First-principles data

[ωB97M-V/C-PCM//B3LYP-D4] aqueous cleavage of the Si-O bond of Si(OH)2-O in the ring Si(OH)2O(SiH2O)3 (a cluster model of SiO2) by water (helped by H3PO4), 3 further explicit waters, etchant at 1 mol/L, associative path (remark: this method missed its lab check; in ωB97M-V/SMD it lies below a neighboring minimum, so is no barrier from that side): relative Gibbs energy of TS1 (Si-O bond forming and H transfer, 25 °C, separated reactants taken as zero) = 79.5 kJ mol⁻¹, TS2 free energy referenced to the free reactants (H-transfer step, T = 25 °C) = 88.8 kJ mol⁻¹